Calculations on neutral hydrogen in an interstitial position (Hᵢ) in Li₃Pb (Fm-3m, #225) (32-site supercell) with GGA-PBE yield a DOS near EF (about ±0.4 eV) of 0.305 states/eV per atom.
With PBE+D3(BJ), we obtain for the (10-10) surface of wurtzite MgSe (P63mc) (18.3 Å film) a conduction band minimum below the vacuum level of 3.59 eV.
With GGA-PBE, we obtain for the (110) facet of AgPdAl₂ (Fm-3m, #225) (6.6 Å thick film) an E_surf of 0.85 J/m^2.
Calculations on TiMoRe₂ (Fm-3m, #225) with GGA-PBE yield a unit-cell edge length a of 6.249 angstrom, a density ρ of 14.05 g/cc, a ⟨dNN⟩ of 2.706 angstrom and a shortest interatomic contact of 2.706 angstrom.
With GGA-PBEsol, we obtain for silver replacing gold (Ag_Au) in AuBe (P2₁3, #198) (substitution level 1/16) (remark: doubtful) a DOS near EF (about ±0.4 eV) of 0.212 states/eV per atom.
Calculations on InGaPAs (P3m1, #156) with GGA-PBE (remark: doubtful) yield a stiffness matrix element C44 of 27.42 GPa, a Hill-averaged Poisson ratio of 0.282, a speed of sound (longitudinal, polycrystalline) of 4.492 km/s, a speed of sound (shear waves, polycrystal) of 2.475 km/s and a θD from elastic constants of 280.5 K.
With GGA-PBEsol, we obtain for copper replacing iron (Cu_Fe) (site 3 of 3) in Fe₅Co (P-3m1, #164) (20% Cu doping, in-plane biaxial strain of -0.8%, (0001) orientation (pseudocubic {111})) a DOS near EF (about ±0.4 eV) of 1.231 states/eV per atom, a spin polarisation near the Fermi level of -9.94 %, a total spin magnetic moment of the cell of 10.27 Bohr magnetons and a maximum spin magnetic moment on a single atom of 2.225 Bohr magnetons.
With DFT-LDA, we obtain for boron replacing silicon (B_Si) in Ge₂Si (P2₁/m, #11) (substitution level 1/8) (remark: doubtful) an energy of substitution of 0.70 eV.
Calculations on ScAgS₂ (R3m, #160) with RPBE yield a theoretical VBM–CBM gap of 1.16 eV.
Calculations on K₂BiPb₃ (R-3m, #166) with r2SCAN meta-GGA yield a density ρ of 7.072 g/cc, a ⟨dNN⟩ of 3.504 angstrom, a unit-cell edge length a of 6.584 angstrom, a cell length c of 17.05 angstrom, an average bond length from Bi to its 6 closest atoms of 3.419 angstrom and an average bond length from Pb to its 6 closest atoms of 3.334 angstrom.
Calculations on a thin (001)-oriented layer of strontium dihydride (SrH₂) (around 14 Å in thickness) with GGA-PBE yield an ionization potential (IP) of 4.20 eV.
Calculations on tin replacing platinum (Sn_Pt) in PtPdS₄ (P2/m, #10) (substitution level 1/4) with rev-vdW-DF2 yield a unit-cell edge length a of 4.962 angstrom, a unit cell dimension b of 3.597 angstrom, a cell length c of 6.216 angstrom, a mean distance between the dopant and its 6 nearest neighbours of 2.562 angstrom and a ΔV/V (per-atom volumes) of 5.305 %.
With GGA-PBEsol, we obtain for Si4Ge3Sn (P3m1) a DOS near EF (about ±0.4 eV) of 0.112 states/eV per atom.
Calculations on aluminum replacing indium (Al_In) in PtIn₂ (Fm-3m, #225) (substitution level 1/16) with GGA-PBE yield a DOS near EF (about ±0.4 eV) of 0.430 states/eV per atom.
With BLYP, we obtain for a neutral mercury-site vacancy (V_Hg) in Mg₆HgSn (P4/mmm, #123) (32-atom cell, chemical potentials of the pure elements) (remark: doubtful: it includes the strain energy of another functional's geometry) an E_f of 1.81 eV.
With MS2, we obtain for SnGeSeTe (R3m, #160) (remark: doubtful: it includes the strain energy of another functional's geometry) a ΔHf of -0.21 eV per atom.
With HSE06 hybrid DFT, we obtain for Sn2Ge2Se2STe (Pm) (remark: doubtful: it includes the strain energy of another functional's geometry) a mixing energy relative to Sn₂Ge₂Se₃Te and Sn₂Ge₂S₃Te in the Pm structure of -1.649 meV per atom.
Calculations on the (11-20) facet of wurtzite cadmium(II) selenide (P6₃mc, #186) (6.5 Å thick film) with GGA-PBE yield a theoretical VBM–CBM gap of 1.82 eV. In the lab, bulk CdSe (hexagonal, P63mc) shows a band gap of 1.7 eV.
Calculations on Ga₂AlInO₆ (R3, #146) with GGA-PBEsol yield a ΔHf of -2.14 eV per atom.
Calculations on phosphorus replacing germanium (P_Ge) in ordered Ge₀.₁₂₅Si₀.₈₇₅ (R3m, #160) (substitution level 1/4) with DFT-LDA yield an energy of substitution of 0.10 eV.
Calculations on the (100) facet of HfTiGeSi₃ (C2, #5) (6.5 Å thick film) with GGA-PBE yield an E_vac − EF of 4.12 eV.
With r2SCAN meta-GGA, we obtain for the (11-20) surface of TaSi3C4 (P3m1) (7.8 Å film) a DOS near EF (about ±0.2 eV) of 0.150 states/eV per atom.
Calculations on Zr3Ru2WSi3 (Amm2) with GGA-PBEsol (remark: doubtful: it includes the strain energy of another functional's geometry) yield a mixing energy relative to ZrRuSi and ZrWSi in the P-62m structure of -35.88 meV per atom.
With rVV10, we obtain for a two-dimensional (2D) nanosheet of CdFeBr₄ (C2/m, #12) (1L nanosheet) a ΔHf of -0.80 eV per atom.